At the transition-state theory on HSE06-D3(BJ)//r2SCAN+rVV10 level, the reaction C4H12NSi* + H2 → C4H13NSi + H* at a full inhibitor layer of bis(dimethylamino)dimethylsilane (bound by SiMe2(NMe2)2 + H* → SiC4H12N* + C2H7N; 1.7 per nm²) on amorphous HfO2 with 6.7 OH per nm² (1.19 nm² cell, gas at 10 Pa) (remark: r2SCAN+rVV10 missed its lab check on layers' densities and losses; from a constrained structure, not a true saddle; one patch of a glass that a learned potential made; with estimated vibrations) shows a log10 of the rate constant from the adsorbed state in s⁻¹ at 250 °C of -17.1.
At the scalar-relativistic PBE0 level, an isolated pair of neutral O and Ru atoms (lowest electronic state found, relative to the separate atoms) (remark: not checked against measurements) shows an interaction energy at a separation of 0.45 Å of 955.8 eV, an interaction energy at a separation of 0.5 Å of 708.2 eV, an interaction energy at a separation of 0.6 Å of 386.0 eV, an interaction energy at a separation of 0.7 Å of 207.1 eV, an interaction energy at a separation of 0.8 Å of 112.1 eV and an interaction energy at a separation of 0.9 Å of 60.96 eV.
According to PBE0-D3(BJ), gaseous ZrFCl3 has a magnitude of the dipole moment of 0.00 D, an orbital energy of the HOMO of -9.69 eV, a calculated frontier orbital energy gap of 7.22 eV, a zero-point vibrational energy of 15.1 kJ/mol, a S°_298 of 365 J/(mol K) and a harmonic wavenumber of the most intense infrared absorption of 427 cm^-1.
According to ωB97M-V//ωB97X-D3(BJ), gaseous Se(NH2)2 (name: diamidoselenium) (remark: not checked against measurements; the ion is at best metastable; a dipole-bound anion wouldn't show in this basis) has an adiabatic electron affinity EA_ad of -0.29 eV.
At the harmonic transition-state theory on optB88-vdW//rev-vdW-DF2 level, SiICH3* dissociation to CH3* + SiI* on NbSi2(10-12)-Si (remark: the same calculation in rev-vdW-DF2 missed its lab check on barriers; a pose with a barely broken bond is lower; the surface itself rearranges) shows a 300 °C reverse rate constant per site at unit coverages, log10(k/s⁻¹) of -0.9.
According to ωB97M-V/C-PCM//B3LYP-D4, the aqueous oxidation of the Si-Si bond of Si(GeH3)2(OH)-SiH3 (a cluster model of SiGe) by HO2⁻ (3 extra explicit H2O, [etchant] = 1 M, multistep oxidation pathway) (remark: this method missed its lab check; the change with temperature is unreliable) has a common logarithm of the transition-state theory (TST) rate per bond per second in 1 molar etchant at 80 °C of 6.9.
According to r2SCAN+rVV10, a neutral Sb atom on Si's site in clean Si(001)-2×1 whose outermost atomic layer is Ge (slab model with a 2.36 nm² lateral cell) (remark: this method missed its lab check; may include the trapping of the dopant's carrier) has a segregation energy from the ninth to the second atomic layer, negative if favourable of -0.63 eV, a layer-9-to-layer-3 segregation energy, inter-row position, negative values favour segregation of -0.35 eV, a segregation energy from the ninth to the third atomic layer (under a dimer row), negative if favourable of -0.18 eV, a layer-9-to-layer-4 segregation energy, inter-row position, negative values favour segregation of -0.32 eV, a segregation energy from the ninth to the fourth atomic layer (under a dimer row), negative if favourable of -0.21 eV and an E_seg(9→6), negative = favourable of -0.13 eV.
According to transition-state theory on r2SCAN+rVV10 (no better than guessing on published processes), the initial uptake of tricarbonyl(trimethylenemethane)ruthenium after the inhibitor N,N-dimethylaniline (100 Pa; a layer with a one-molecule gap in each cell wherever it stays) on clean Ru(0001) compared with amorphous SiO2 with an OH density of 4.1 nm⁻² (precursor partial pressure 10 Pa) (remark: this method missed its lab check on sticking probabilities; first steps on ideal surfaces, not a film's selectivity; one patch of a glass that a learned potential made; the reference surface relaxed to a lower form; the slab has a lower form; this approach missed its lab check on selectivity; uptake on Ru(0001) may be too high) has a log10 of the Ru(0001)/SiO2 uptake rate ratio at 150 °C of 7.6.